Computed values

Task: estimate the RPBE result for the (110) MnFePdSi surface (F-43m, #216) (8.2 Å film) (remark: doubtful: it includes the strain energy of another functional's geometry).
Answer: surface energy 1.52 J/m2

Q: What does WC give for the (11-20) ordered Cd0.5Zn0.5Se0.5Te0.5 surface (R3m, #160) (8.8 Å film)?
A: The surface energy is 0.37 J/m2.

Q: What does LDA give for the (11-20) ordered In0.6Al0.4As surface (R3m, #160) (4.2 Å film) (remark: doubtful: it includes the strain energy of another functional's geometry)?
A: The surface energy is 0.59 J/m2.

Task: estimate the LDA result for the (100) TiGaSb surface (Fdd2, #43) (5.3 Å film).
Answer: surface energy 0.98 J/m2

Q: What does PBE give for the (100) surface of Nb4V2C3N3 (C2/m) (4.6 Å film) (remark: doubtful: it includes the strain energy of another functional's geometry)?
A: The surface energy is 2.48 J/m2.

Task: estimate the LDA result for the (110) MgPb surface (P4/mmm, #123) (10.4 Å film).
Answer: surface energy 0.55 J/m2

Q: What does PBE give for the (11-20) LaY surface (R3m, #160) (5.5 Å film)?
A: The surface energy is 0.92 J/m2.

Q: What does PBEsol give for the (001) rock salt ZrN surface (6.8 Å film)?
A: The surface energy is 1.59 J/m2.

Task: estimate the PET-OMat-S (machine-learned potential) result for the (010) BaGa2As2 surface (P21/c, #14) (5.1 Å film).
Answer: surface energy 0.52 J/m2

Task: estimate the PBE result for the (010) NbWMoC3 surface (Amm2, #38) (5.9 Å film).
Answer: surface energy 3.05 J/m2

Q: What does EAM (force field) give for the (010) ordered W0.75Mo0.25 surface (Cmmm, #65) (4.4 Å film)?
A: The surface energy is 2.46 J/m2.

Q: What does PET-MAD-S 1.6+D3(BJ) (machine-learned potential) give for the (11-20) ScCdInO4 surface (R3m, #160) (6.8 Å film)?
A: The surface energy is 1.28 J/m2.

Task: estimate the MACE-MPA-0 (machine-learned potential) result for the (001) surface of ZnSnSb2 (P-4m2) (14.1 Å film).
Answer: surface energy 0.11 J/m2

Task: estimate the PBE result for the (100) PdNiGeSi surface (Pmn21, #31) (7.0 Å film).
Answer: surface energy 1.28 J/m2

Q: What does PET-OMAD-S (machine-learned potential) give for the (110) CdO surface (F-43m, #216) (10.9 Å film)?
A: The surface energy is 0.83 J/m2.
Measurements on CdO (Fm-3m) find a mean surface energy of 0.5 J/m² (rough surface enthalpy from heat of dissolution of powder, heat of solution calorimetry).

Task: estimate the LAK result for the (100) Li2PbGeS4 surface (I-42m, #121) (16.2 Å film) (remark: doubtful: it includes the strain energy of another functional's geometry).
Answer: surface energy 0.48 J/m2